First-principles data

## the aqueous oxidation of the Si-H bond of Si(SiH3)3-H (a cluster model of silicon) by ClO⁻, 3 further explicit waters, etchant at 1 mol/L, multistep oxidation
DLPNO-CCSD(T)/CBS//B3LYP-D4 plus ωB97M-V/SMD solvation results
remark: this method missed its lab check
Gibbs energy barrier at 25 °C (largest rise from the reactants or any minimum reached first): 92.5 kJ/mol
log10 of the Eyring rate per bond in s⁻¹ (25 °C, 1 mol/L of etchant): -3.4

## cubic BAs (F-43m), Cl on As's site, neutral, 2 unpaired electrons, 1e20 defects/cm³
r2SCAN + T-matrix and Boltzmann transport results
remark: this method missed its lab check; leaves out scattering by the defect's spin or reorientation
reduction of the lattice thermal conductivity at 300 K: 91 %
added thermal resistivity at 300 K: 6.8 m K/kW

## Ca$_{5}$Pt$_{2}$ (C2/c), r²SCAN geometry, b < c < a setting
LAK + Boltzmann transport with a constant mean free path results
remark: not checked against measurements
transverse orbital magnetoresistance Δρ/ρ (averaged over three axes, with field times mean free path at 100 T nm): 3.9 %
transverse orbital magnetoresistance Δρ/ρ (averaged over three axes, with field times mean free path at 1000 T nm): 83 %
longitudinal orbital magnetoresistance Δρ/ρ (averaged over three axes, with field times mean free path at 100 T nm): 2.3 %
longitudinal orbital magnetoresistance Δρ/ρ (averaged over three axes, with field times mean free path at 1000 T nm): 46 %

## gas-phase oxidative addition Ru(C2H5)Cp(CO) + SiH4 → RuH(C2H5)(SiH3)Cp(CO)
ωB97X-D3(BJ) results
activation entropy at 298 K and 1 bar (from separated reactants, singlet path): -115.4 J/(mol K)
zero-point contribution to the activation enthalpy (from separated reactants, singlet path): 1.3 kJ/mol

## amorphous phase of In-Ga-Zn-O with 5:1:6 cation stoichiometry, O atom (bonded to 2 In and 2 Zn at 1.94 to 2.23 Å), no defects, quench #4
DFT (r2SCAN) results
remark: such values missed their lab check; a learned potential made the glass
quadrupole coupling C_Q of ¹⁷O: 1.62 MHz
field-gradient asymmetry η: 0.39

## dissociative ionization of gaseous ZnBrI into ZnBr + I⁺ + 2 e⁻ by electron impact
r2SCAN-D4//ωB97X-D3(BJ) results
remark: not checked against measurements
thermochemical threshold energy at 0 K: 13.59 eV

## clean W(110), tris(dimethylamino)(methyl)silane adsorbed, slab cell with a surface area of 1.13 nm²
r2SCAN+rVV10 results
change in the cell's dipole moment on adsorption (positive if its positive end points outward): 1.19 e Å
change in work function on adsorption: -1.92 eV
zero-point correction to the adsorption energy: 0.07 eV
harmonic entropy of adsorption (250 °C, 1 bar): -264 J/(mol K)

## H-terminated Si(100)-(2×1), one H per dimer atom, etch step (*Si)2SiF2 + F(g) → (*Si)SiF3 + *Si• (F• breaking the Si-Si back bond; once the site has reacted with 1 HF), A = 1.18 nm² per surface cell
HSE06-D3(BJ)//r2SCAN+rVV10 with a ωB97M-V cluster correction results
remark: not checked against measurements; the path was followed in a higher electronic state
reaction energy (from the separated reactants to the product): -3.93 eV

## isolated system of one neutral tantalum atom and one neutral tungsten atom, most stable electronic state found, E = 0 for the dissociated atoms
scalar-relativistic LDA results
remark: not checked against measurements
interaction energy (1 Å apart): 253.8 eV

## SiGe (F-43m) with Al replacing 0.926% of the Si atoms (2.2×10²⁰ cm⁻³), ordered-alloy model without spin-orbit coupling, periodic arrangement of neutral dopant atoms, undoped bulk r2SCAN cell dimensions
DFT (r2SCAN) results
remark: not checked against measurements
number of free holes per dopant: 1

## decomposition of adsorbed Sc(C$_{2}$H$_{5}$)I$_{2}$ to adsorbed ScI$_{2}$ and adsorbed C$_{2}$H$_{5}$ on Al/Sc-terminated Al$_{3}$Sc(111)
optB88-vdW//rev-vdW-DF2 results
remark: this method puts whole depositions too far uphill
reaction energy (each species adsorbed separately): 0.24 eV

## wurtzite Al0.67Sc0.33N with Gd on 8.33% of the cation sites, stress-free, one quasi-random Al28Sc16Gd4N48 cell, uniform polarization reversal through the layered hexagonal structure
r2SCAN+rVV10 results
spontaneous polarization (half the charge switched along c): 102.5 μC/cm²
mean travel of the anions relative to the cations: 1.023 Å
effective charge of an anion over its travel: -3.02 e

## alpha-AlF3 (R-3c), Co on Al's site
hybrid DFT (HSE06) results
remark: this method missed its lab check on levels
zero phonon line (electron capture at charge 0): 5.65 eV
relaxation energy (electron capture at charge 0): 1.45 eV
mean phonon energy (electron capture at charge 0): 85 meV
lower bound on the Huang Rhys factor (electron capture at charge 0): 17.0
classical barrier to nonradiative capture (electron capture at charge 0): 3.04 eV
emission peak if radiative (electron capture at charge 0): 4.20 eV

## gas-phase reaction BiH2(OiPr) → BiH3 + Me2CO
transition-state theory on ωB97M(2)//PBE0-D3(BJ) results
remark: not checked against measurements
log10 of the high-pressure rate constant in s⁻¹ (200 °C): -9.1
log10 of the high-pressure rate constant in s⁻¹ (300 °C): -5.2
log10 of the high-pressure rate constant in s⁻¹ (400 °C): -2.5

## hydroxylated m-HfO$_{2}$(-111) slab with 2.3 singly coordinated and 2.3 bridge-bonded OH groups per nm² of surface, surface O atom (bonded to H and Hf, and to Al of the adsorbate; accepting an H bond from O; level with the adsorbate-free surface's top heavy atom) beside intact adsorbed AlMe2(OiPr), adsorption density 0.76 nm⁻²
r2SCAN ΔSCF on r2SCAN+rVV10 geometries results
remark: its lab check passed, but had no case like this
core-level O 1s binding energy (from the vacuum level of the adsorbate-free surface, calibrated to one measured line): 537.39 eV
core-level O 1s binding-energy shift (relative to the substrate's own line): 2.18 eV
initial-state part of the O 1s shift (relative to the substrate's own line): 0.89 eV
final-state (screening) part of the O 1s shift (relative to the substrate's own line): 1.29 eV

## ScF$_{3}$ (100) facet at its site of sixfold coordination, reaction ScCl2* + F* + SiCl4(g) → ScCl3* + SiFCl3(g) at a top Sc atom (originally bonded to 6 F), A = 1.62 nm² per surface cell
rev-vdW-DF2//r2SCAN+rVV10 results
remark: not checked against measurements; a state may be metastable
reaction energy of the ligand's uptake: 0.16 eV

## bare Pt(111), one impact of a neutral 14.3 eV Xe atom, incident at 45° from the normal, on a line that passes 1.61 Å from Pt at the top and 0.84 Å from Pt at the top, slab at 0 K, depths below the host's highest atom, negative above it
r2SCAN molecular dynamics results
remark: one trajectory, not a mean
kinetic energy of the slab (at 323.4 fs): 2.21 eV

## vapor-phase conversion of MoCl$_{5}$ and Zn(C$_{2}$H$_{5}$)$_{2}$ into Mo(C$_{2}$H$_{5}$)Cl$_{4}$ and Zn(C$_{2}$H$_{5}$)Cl by exchange of ligands
ωB97X-D3(BJ) results
activation entropy at 298 K and 1 bar (from separated reactants, doublet path): -195.9 J/(mol K)
zero-point contribution to the activation enthalpy (from separated reactants, doublet path): 1.9 kJ/mol

## 4H-SiC (P63mc), P on C's site, 4H polytype, charge +1, on the C site with 4 Si at 1.89 Å
DFT (r2SCAN) results
remark: such values missed their lab check; the frozen core may make Si's shifts 10 to 20% too large
initial-state Si 2p binding-energy shift from the perfect crystal (mean over 4 atoms 2.1 Å from the defect's centre): 0.45 eV
initial-state Si 2p binding-energy shift from the perfect crystal (one atom 3.2 Å from the defect's centre): 0.55 eV

## F interstitial in amorphous InGaZnO$_{4}$ (cooling rate 3 K/ps), site where it relaxes to a fluoride ion in charge state -1, d(F–Zn) = 2.01, 2.44 Å, d(F–In) = 2.10 Å, E$_{F}$ = E$_{CBM}$, μ_F = ½E(F$_{2}$)
DFT (r2SCAN) results
remark: a learned potential made the glass; not checked against measurements; one site in one model
formation energy (charge -1): -3.11 eV

## Rh–CH$_{3}$C(O)CHC(CH$_{2}$)O bond cleavage in Rh(CH$_{3}$C(O)CHC(CH$_{2}$)O)(CO)$_{2}$*, yielding Rh(CO)$_{2}$* and CH$_{3}$C(O)CHC(CH$_{2}$)O*, on Rh(111)
RPBE//rev-vdW-DF2 results
remark: this method puts whole depositions too far uphill
reaction energy (each species adsorbed separately): 0.46 eV

## zincblende indium arsenide, zinc atom occupying an indium lattice site, charge state -1, free-carrier scattering neglected, defect concentration 1 × 10²⁰ cm⁻³
r2SCAN + T-matrix and Boltzmann transport results
remark: this method missed its lab check on dopants that give free carriers; the defect's scattering is probably a little low; the change in the bonds probably reaches beyond the atoms calculated; the host's gap nearly or wholly closes in this functional
lattice thermal conductivity at 300 K (with only the defect's force-constant change): 22.5 W/(m K)

## hydrogen-covered Si(001)-(2×1) surface, apart from the reaction site, with one phosphorus atom in the nearest equivalent top-layer site that has no bond to the reaction site, reaction Cl* + H* → HCl(g) (recombinative desorption) at the two atoms of one dimer (Si-Cl and Si-H), no hydrogen adsorbed on phosphorus, 2.36 nm^2 supercell
RPBE//r2SCAN+rVV10 results
remark: r2SCAN+rVV10 missed its lab check on barriers; a bare dimer is flat rather than buckled in some state; a lower path may exist; no saddle was found
activation barrier: 2.49 eV
overall barrier (largest rise from any state to a later one, desorption included): 2.65 eV

## Nd-substituted wurtzite GaN (25% cation-site substitution), zero external stress, random alloy modelled by one Ga$_{36}$Nd$_{12}$N$_{48}$ SQS
r2SCAN+rVV10 results
density: 6.469 g/cm³
effective polar phonon frequency (perpendicular to c): 461 cm-1
effective polar phonon frequency (along c): 412 cm-1